First-principles data

At the transition-state theory on optB88-vdW//r2SCAN+rVV10 level, the reaction [C4H9N]H* + Ru(EtCp)2 → [C4H9N]Ru(EtCp)* + EtCpH (Ru(EtCp)2 = bis(ethylcyclopentadienyl)ruthenium) at a full inhibitor layer of butylamine (bound by BuNH2 → C4H10N* + ½ H2; 2.5 per nm²) on clean (0001) surface of ruthenium (10 Pa gas pressure, 1.57 nm² cell) (remark: not checked against measurements; an unconfirmed saddle; with estimated vibrations) shows a log10 of the surface reaction rate constant relative to the adsorbed state, k in s⁻¹, T = 250 °C of -9.9.

According to transition-state theory on rev-vdW-DF2//r2SCAN+rVV10, the reaction Mo(CO)6 → Mo(CO)5* + CO at a full inhibitor layer of 1,2,4-triazole (bound by triazole + OH* → C2H2N3* + H2O; 3.4 per nm²), less one molecule per cell, on a-SiO₂ with an OH site density of 4.1 sites/nm² (10 Pa gas pressure, 1.45 nm² cell) (remark: not checked against measurements; one patch of a glass that a learned potential made; the slab has a lower form; with estimated vibrations) has a log10 of the surface reaction rate constant relative to the adsorbed state, k in s⁻¹, T = 250 °C of -4.5.

According to transition-state theory on rev-vdW-DF2//r2SCAN+rVV10, the reaction [C2H6N]* + Ru(chd)(CO)3 → [C2H6N]Ru(chd)(CO)2* + CO (Ru(chd)(CO)3 = tricarbonyl(1,3-cyclohexadiene)ruthenium) at a full inhibitor layer of bis(dimethylamino)dimethylsilane (bound by SiMe2(NMe2)2 → SiC4H12N* + C2H6N*; 1.1 per nm²), less one molecule per cell, on clean TiN(100) surface (10 Pa gas pressure, 1.78 nm² cell) (remark: not checked against measurements; from a constrained structure, not a true saddle; with estimated vibrations) has a log10 of the surface reaction rate constant relative to the adsorbed state, k in s⁻¹, T = 250 °C of -8.0.

According to transition-state theory on rev-vdW-DF2//r2SCAN+rVV10, the reaction Ru(EtCp)2 → Ru(EtCp)* + EtCp* (Ru(EtCp)2 = bis(ethylcyclopentadienyl)ruthenium) at a full inhibitor layer of butanethiol (bound by BuSH → C4H9* + S* + ½ H2; 2.7 per nm²) on clean (110) surface of tungsten (10 Pa gas pressure, 1.48 nm² cell) (remark: not checked against measurements; a structure isn't fully relaxed; from a constrained structure, not a true saddle; the inhibitors move aside, over an unknown barrier; with estimated vibrations) has a log10 of the surface reaction rate constant relative to the adsorbed state, k in s⁻¹, T = 250 °C of -24.8.

According to transition-state theory on rev-vdW-DF2//r2SCAN+rVV10, the reaction MoOF4 → MoOF3* + F* at a full inhibitor layer of acetic acid (bound by AcOH + OH* → C2H3O2* + H2O; 5.4 per nm²), less one molecule per cell, on amorphous Al2O3 with 7.2 OH per nm² (1.11 nm² cell, gas at 10 Pa) (remark: not checked against measurements; one patch of a glass that a learned potential made; the reference layer relaxed to a lower form; the slab has a lower form; with estimated vibrations) has a log10 of the surface reaction rate constant relative to the adsorbed state, k in s⁻¹, T = 400 °C of 1.3.

At the transition-state theory on rev-vdW-DF2//r2SCAN+rVV10 level, the reaction GeH4 → GeH3* + H* (with the H going to the surface's O) on a-HfO₂ with an OH site density of 6.7 sites/nm² (10 Pa gas pressure, 1.19 nm² cell) (remark: this method missed its lab check on sticking probabilities; one patch of a glass that a learned potential made; other bonds change too; with estimated vibrations) shows a log10 of the surface reaction rate constant relative to the adsorbed state, k in s⁻¹, T = 250 °C of 2.6.

According to transition-state theory on rev-vdW-DF2//r2SCAN+rVV10, the reaction [C4H8O]* + Ru(PhEt)(Et-chd) → [C4H8O]Ru(PhEt)* + Et-chd (Ru(PhEt)(Et-chd) = (1-ethyl-1,4-cyclohexadiene)(ethylbenzene)ruthenium) at a full inhibitor layer of butanal (bound by butanal → C4H8O*; 0.9 per nm²) on a-Si₃N₄ with 4.3 NH₂/nm² and 4.3 NH/nm² (10 Pa gas pressure, 1.16 nm² cell) (remark: not checked against measurements; a spectator ligand has slipped on or left its metal; from a constrained structure, not a true saddle; its edge-sharing tetrahedra may be unusually reactive; one patch of a glass that a learned potential made; the constraint may raise the top; the slab has a lower form; with estimated vibrations) has a log10 of the surface reaction rate constant relative to the adsorbed state, k in s⁻¹, T = 250 °C of -19.7.

According to transition-state theory on ωB97M-V//r2SCAN+rVV10, the reaction O-H* + Ru(tmm)(CO)3 → O-Ru(CO)3(tmm·H)* (Ru(tmm)(CO)3 = tricarbonyl(trimethylenemethane)ruthenium) at a full inhibitor layer of butylphosphonic acid (bound by BuPO3H2 + OH* → PC4H10O3* + H2O; 4.5 per nm²), less one molecule per cell, on hydroxylated m-ZrO₂(-111) with 4.5 bridging OH/nm² (10 Pa gas pressure, 1.33 nm² cell) (remark: not checked against measurements; a higher saddle may lie on the way; from a constrained structure, not a true saddle; the reference layer relaxed to a lower form; the true top may be higher; with estimated vibrations) has a log10 of the surface reaction rate constant relative to the adsorbed state, k in s⁻¹, T = 250 °C of -18.9.

At the transition-state theory on optB88-vdW//r2SCAN+rVV10 level, the reaction Ru(dmbd)(CO)3 → C9H9O3Ru* + H* (by C-H scission; Ru(dmbd)(CO)3 = tricarbonyl(2,3-dimethylbutadiene)ruthenium) on model native oxide of Mo: a-MoO₃, 4.1 OH nm⁻² (10 Pa gas pressure, 1.46 nm² cell) (remark: r2SCAN+rVV10 missed its lab check on sticking probabilities; an electron probably moves on adsorption; from a constrained structure, not a true saddle; one patch of a glass that a learned potential made; with estimated vibrations) shows a log10 of the surface reaction rate constant relative to the adsorbed state, k in s⁻¹, T = 250 °C of 0.7.

At the transition-state theory on ωB97M-V//r2SCAN+rVV10 level, the reaction Ru(tmm)(CO)3 → Ru(tmm)(CO)2* + CO (Ru(tmm)(CO)3 = tricarbonyl(trimethylenemethane)ruthenium) at a full inhibitor layer of acetic acid (bound by AcOH + OH* → C2H3O2* + H2O; 4.1 per nm²), less one molecule per cell, on a-TiO₂ with an OH site density of 4.1 sites/nm² (10 Pa gas pressure, 1.46 nm² cell) (remark: not checked against measurements; from a constrained structure, not a true saddle; its electronic state is in doubt; one patch of a glass that a learned potential made; with estimated vibrations) shows a log10 of the surface reaction rate constant relative to the adsorbed state, k in s⁻¹, T = 250 °C of -4.3.

According to transition-state theory on optB88-vdW//r2SCAN+rVV10, the reaction Ru(tmm)(CO)3 → Ru(tmm)(CO)2* + CO (Ru(tmm)(CO)3 = tricarbonyl(trimethylenemethane)ruthenium) at a full inhibitor layer of trimethoxy(propyl)silane (bound by Si(nPr)(OMe)3 + H* → SiC5H13O2* + CH4O; 1.6 per nm²), less one molecule per cell, on a-Ta₂O₅ with an OH site density of 4.7 sites/nm² (10 Pa gas pressure, 1.27 nm² cell) (remark: not checked against measurements; an unconfirmed saddle; one patch of a glass that a learned potential made; the slab has a lower form; with estimated vibrations) has a log10 of the surface reaction rate constant relative to the adsorbed state, k in s⁻¹, T = 250 °C of -1.6.

According to transition-state theory on rev-vdW-DF2//r2SCAN+rVV10, the reaction Mo(CO)6 → Mo(CO)5* + CO* at a full inhibitor layer of 1-octanethiol (bound by OctSH → C8H17S* + ½ H2; 5.9 per nm²) on clean (110) surface of molybdenum (10 Pa gas pressure, 1.54 nm² cell) (remark: not checked against measurements; from a constrained structure, not a true saddle; the inhibitors move aside, over an unknown barrier; the top may be a constrained point on the way into the layer; with estimated vibrations) has a log10 of the surface reaction rate constant relative to the adsorbed state, k in s⁻¹, T = 250 °C of -52.9.

At the transition-state theory on optB88-vdW//r2SCAN+rVV10 level, the reaction Hf(OiPr)4 → Hf(OiPr)3* + OiPr* (with further changes of bonds; Hf(OiPr)4 = tetraisopropoxohafnium) on clean C54-TiSi₂(001) (10 Pa gas pressure, 1.57 nm² cell) (remark: r2SCAN+rVV10 missed its lab check on sticking probabilities; a higher saddle may lie on the way; a lower path may exist; includes a rearrangement of the surface; other bonds change too; the slab has a lower form) shows a log10 of the surface reaction rate constant relative to the adsorbed state, k in s⁻¹, T = 250 °C of 5.9.